First-principles data

an extra Mn atom in amorphous HfO2, charge +3, mean over cells' lowest sites; r2SCAN meta-GGA (remark: this method missed its lab check; a learned potential made the glass); nearest-neighbor distance of Mn 1.84 Å
Si (space group Fd-3m), Mn on Si's site at the 90° Shockley partial, Burgers vector 1/6⟨112⟩, line along ⟨110⟩, glide plane (111), core structure: glide set, with the double-period reconstruction, one defect per 15.4 Å of line; r2SCAN meta-GGA; nearest-neighbor distance of Mn in bulk, q = 0 2.41 Å; Löwdin charge of Mn in the bulk, charge state 0 0.85 e; Hirshfeld μ(Mn), bulk site, charge state 0 3.49 Bohr magnetons; relaxation volume in the bulk, charge state 0 2.8 Å³